First-principles data

PBEsol on rescaled r2SCAN geometries gives interstitial Br in Ta (space group Im-3m) (under 1 bar each of HBr and H2, if no compound forms) (remark: not checked against measurements) a log₁₀ solubility of Br (Br/host atomic ratio) at 100 °C of -64.6, a log₁₀ solubility of Br (Br/host atomic ratio) at 400 °C of -38.1 and a log₁₀ solubility of Br (Br/host atomic ratio) at 800 °C of -25.7.